Computed values

formula; symmetry; system; method; remark; work function [eV]
B2 MgAg; Pm-3m; (110) surface, 13.9 Å film; DFT (r2SCAN); -; 4.1
Pt2S2SeTe; P3m1; sheet, 3 layers; PBE+D3(BJ); doubtful; 5.3